Compound; Symmetry; Theory; net magnetic moment μ [μB/atom]
orthorhombic LiAgBr2; Pmc21, orthorhombic; r2SCAN+rVV10; 0.00
orthorhombic Sc6Pb5; Ibam, orthorhombic; DFT-r2SCAN; 0.00
rhombohedral TlY2GaS4; R-3m, rhombohedral; DFT-HSE06; 0.00
AuInO2; P63/mmc; DFT-r2SCAN; 0.00
As2SeS2; P21; r2SCAN+D4; 0.00
orthorhombic cadmium thiocyanate; Pnnm, orthorhombic; DFT-r2SCAN; 0.00
trigonal K2TeF6; P-3, trigonal; DFT-r2SCAN; 0.00
tetragonal BaCu2P2; I4/mmm, tetragonal; DFT-PBEsol; 0.00
tetragonal CuZn2GaS4; I-4, tetragonal; DFT-HSE06; 0.00
TiSe3; P21/m; r2SCAN+D4; 0.00
CsCaTaO4; I-4; DFT-r2SCAN; 0.00
tetragonal (NO)(BrF4); I4cm, tetragonal; r2SCAN+D4; 0.00